r2SCAN+rVV10 gives isolated Re atom on substrate-free single-layer h-BN with a 21.8° misorientation tilt boundary of pentagons and heptagons having homonuclear N-N bonds (as adsorbed, bottom-side approach) a Bader charge of Re of 0.27 e, a Hirshfeld moment of Re of 4.74 μB, a net spin moment of 5 μB and a shortest Re-B distance of 2.25 Å.